First-principles data

Ni3Co3WTa (space group Amm2, no. 38) | HSE06 hybrid DFT | density of states within about 0.4 eV of the Fermi level: 0.347 states/eV per atom
Rh5VHf2 (space group Pbam, no. 55), Zr substitutional on Hf (Zr_Hf), 1 in 8 | DFT (PBEsol) | density of states within about 0.4 eV of the Fermi level: 0.758 states/eV per atom
ordered CrSn0.5Si1.5 (space group C2, no. 5) | DFT (PBEsol) (remark: doubtful: the cell and its end members may not have kept one structure) | energy of mixing from CrSi2 and CrSn2 in the Fddd structure: 202.2 meV/atom
Mg2AsPO7 (space group Cm, no. 8), neutral O vacancy (V_O) (site 2 of 5), 55-atom cell | HSE06 hybrid DFT | mean outward shift of the defect site's first shell of neighbours: -0.390 Å | largest shift of a host atom: 0.496 Å
La2Cl5At (space group Pm, no. 6), neutral native At interstitial (At_i), 32-atom cell | r2SCAN+rVV10 | computed widest gap near the Fermi level: 0.990 eV | computed gap between filled and empty levels: 0.990 eV
NiPt3Co4 (space group Immm, no. 71) | MACE-MPA-0 (machine-learned potential) | volume: 13 Å³/atom
(010) Pb4BaSe5 surface (space group Immm, no. 71), 9.3 Å film | DFT (PBEsol) | surface energy: 0.3 J/m2
Bi3SbS3Te3 (space group Cm), neutral Cu interstitial, 30-atom cell | DFT-LDA (remark: doubtful) | computed widest gap near the Fermi level: 0.521 eV
Sr2PtIn6 (space group P-3m1), (0001) surface, 12.6 Å film | r2SCAN meta-GGA (remark: doubtful) | density of states within about 0.2 eV of the Fermi level: 0.666 states/eV per atom
PtYSi2 (space group P21/m, no. 11) | optB86b-vdW | density of states within about 0.4 eV of the Fermi level: 0.333 states/eV per atom
(10-10) Sn3AuCa3Ge2 surface (space group P-62m, no. 189), 19.6 Å film | HSE06 hybrid DFT (remark: doubtful: it includes the strain energy of another functional's geometry) | surface energy: 0.5 J/m2
eulytite (bismuth orthosilicate), Ir substitutional on Si (Ir_Si), 1 in 6 | r2SCAN meta-GGA | mean distance from the doped site to its 4 nearest neighbours: 1.914 Å | change in volume per atom: 1.368 %
TiCd2O4 (space group P4322, no. 95) | MACE-MPA-0 (machine-learned potential) | formation energy: -2.1 eV/atom
La2GaN3 (space group C2/c), (001) surface, 17.8 Å film | HSE06 hybrid DFT | computed band gap: 2.6 eV
(11-20) Zn2Hg2CdSe5 surface (space group R3m, no. 160), 8.4 Å film | HSE06 hybrid DFT | ionization energy: 6.1 eV
Al6Au2Pd (space group Immm, no. 71) | SG4 (remark: doubtful: it includes the strain energy of another functional's geometry) | formation energy: -0.5 eV/atom
AlGa3As2Sb2 (space group P1, no. 1), Sn substitutional on Ga (Sn_Ga) (site 2 of 3), 1 in 12 | DFT-LDA (remark: doubtful: it includes the strain energy of another functional's geometry) | substitution energy: 1.0 eV
V2TiN (space group P4/nmm, no. 129), Hf substitutional on Ti (Hf_Ti), 1 in 8 | r2SCAN meta-GGA (remark: doubtful) | substitution energy: 0.3 eV
Ni5Ge (space group C2/m, no. 12) | DFT (PBEsol) | bulk modulus: 223 GPa
Zn6PdCo (space group P4/mmm, no. 123), neutral Co vacancy (V_Co), 32-atom cell, from the pure elements | r2SCAN+rVV10 | formation energy: 0.0 eV
(110) ThSi2-type yttrium disilicide surface (space group I41/amd, no. 141), 5.5 Å film | rev-vdW-DF2 | work function: 4.1 eV; vs measured: YSi2 (phase not stated): work function = 3.26 eV
Mo6NbTi (space group P4/mmm, no. 123), neutral Ti on the Nb site (Ti_Nb), 32-atom cell, from the pure elements | SevenNet-0 (machine-learned potential) | formation energy: -0.3 eV
Lu2Ti2O7 (lutetium titanate) (space group C2/m, no. 12) | PBE0 | computed widest gap near the Fermi level: 6.385 eV | computed gap between filled and empty levels: 6.385 eV
MoSSe (space group R3m), sheet, 4 layers | MS1 | hole mass (harmonic mean over directions): 0.954 m_e
AlPt3Ca2Ge4 (space group P-4m2, no. 115), neutral interstitial H atom (H_i), 30-atom cell, from the pure elements | MACE-MPA-0 (machine-learned potential) | formation energy: 0.4 eV
RbTlI2 (space group R3m) | MACE-MPA-0 (machine-learned potential) | elastic constant C44: 6.86 GPa | Poisson's ratio (Hill average): 0.302 | longitudinal speed of sound in a polycrystal: 2.001 km/s | transverse speed of sound in a polycrystal: 1.065 km/s | elastic Debye temperature: 96.92 K
Co4Fe (space group I4/m, no. 87) | r2SCAN meta-GGA | lattice constant a: 6.300 Å | lattice constant c: 2.807 Å | density: 8.694 g/cm³ | mean distance to the nearest neighbour: 2.427 Å | shortest distance between two atoms: 2.425 Å
Rh7Y (space group Fm-3m, no. 225), Pd substitutional on Rh (Pd_Rh) (next to 12 Rh), 1 in 28 | revTPSS | density of states within about 0.4 eV of the Fermi level: 1.005 states/eV per atom
Bi4Sc5Te (space group I4/m, no. 87) | DFT (PBEsol) | volume: 26 Å³/atom
Rb2LiCrBr6 (space group P-3m1) | r2SCAN meta-GGA | lattice constant a: 7.400 Å | lattice constant c: 6.402 Å
InAuLaSr (space group F-43m, no. 216), neutral In vacancy (V_In), 32-atom cell | r2SCAN meta-GGA | mean outward shift of the defect site's first shell of neighbours: -0.020 Å | largest shift of a host atom: 0.160 Å
RhTlCs2Cl6 (space group Fm-3m, no. 225), Te substitutional on Cl (Te_Cl), 1 in 24 | r2SCAN+D3(BJ) | net spin moment of the cell: 1 μB | largest spin moment on one atom: 0.375 μB